DFT results

- rhombohedral PtCo3Ni (space group R3m, no. 160), [010] axis strained uniaxially by -1.5%: PET-OMat-S (machine-learned potential) energy relative to the unstrained cell 2.599 meV/atom, uniaxial stress, positive in tension -4.764 GPa
- LaCuSe2 (space group P63/mmc): GGA-PBEsol onset of strong absorption (10 per μm) 2.419 eV, reflectance at 589 nm 26.72 %, refractive index at 589 nm 3.132, extinction coefficient at 589 nm 0.149, refractive index at 193 nm 1.401, extinction coefficient at 193 nm 1.733
- monoclinic Sn4Ge2Se3Te3 (space group P2/m, no. 10), ε_biax = -1% in the (001) plane: HSE calculated band gap 0.00 eV
- tetragonal UGeS (space group P4/nmm, no. 129): MACE-MPA-0 (machine-learned potential) formation energy -0.97 eV per atom
- rhombohedral ScInGaNiO6 (space group R3, no. 146): PET-OMat-S (machine-learned potential) elastic constant C11 201.8 GPa, elastic constant C12 182.8 GPa, elastic constant C13 102.3 GPa, elastic constant C33 230.7 GPa, elastic constant C44 -33.98 GPa
- trigonal Ge4Sb2Te7: HSE calculated smallest direct gap 0.643 eV
- trigonal ordered Sn0.5Si0.375Ge0.125 (space group P3m1, no. 156), ε_biax = +0.75% in the (0001) plane: HSE calculated band gap 0.67 eV
- rutile-type IrO2, applied [110]–[001] shear of +6.75%: HISS density of states within about 0.2 eV of the Fermi level 0.249 states/eV per atom, energy relative to the unstrained cell 16.14 meV/atom, shear stress 6.596 GPa
- BaAuAlF6 (space group P312), at 1.5 GPa: PBEsol+D3(BJ) calculated band gap 1.45 eV
- Cd3Mg2Te5 (space group R3m): LAK hole mass (harmonic mean over directions) 0.344 m_e
- BaPtSn (space group P213): LAK (remark: doubtful: it includes the strain energy of another functional's geometry) formation energy -0.94 eV per atom
- Cr3Pt5 (space group P4/mmm): r²SCAN volume 14.8 Å³ per atom
- Al2W2O7 (space group C2/m): r²SCAN volume 11.1 Å³ per atom
- Rh7Zn (space group Fm-3m): PET-OMat-S (machine-learned potential) longitudinal speed of sound in a polycrystal 5.753 km/s, transverse speed of sound in a polycrystal 3.198 km/s, elastic Debye temperature 440.0 K
- monoclinic BeCdHg4Zn2Te8 (space group Cm, no. 8), under an applied pressure of 1 GPa: GGA-PBEsol volume 30.5 Å³ per atom
- orthorhombic LaTaN2O (space group Fmmm, no. 69), ε_biax = -1.5% in the (001) plane: r²SCAN mean electron effective mass 0.39 electron masses